{"formula": "LaFBrI", "sg": "R3m", "case": "Te(I), 1/7 substitution", "xc": "optB88-vdW", "remark": "doubtful: it includes the strain energy of another functional's geometry", "substitution energy [eV]": 2.9}